| formula | system | functional | vertical rise Δz of Mo at 10.6 fs [Å] | vertical rise Δz of Mo at 23.12 fs [Å] | vertical rise Δz of Mo at 36.78 fs [Å] | vertical rise Δz of Mo at 49.12 fs [Å] | vertical rise Δz of Mo at 65.78 fs [Å] | vertical rise Δz of Mo at 83.78 fs [Å] |
|---|---|---|---|---|---|---|---|---|
| p(2×1)-O/Mo(110) with O at 0.5 ML in 3-fold hollow sites | recoil ejection of Mo from the surface, one trajectory following a 11.75 eV push of Mo directly away from the surface along its normal, 10 Mo-Mo and 2 Mo-O bonds holding it, 1.12 Å beneath the uppermost atom, 1.12 nm² cell at 0 K | r2SCAN molecular dynamics | 0.50 | 1.04 | 1.57 | 2.01 | 2.54 | 3.03 |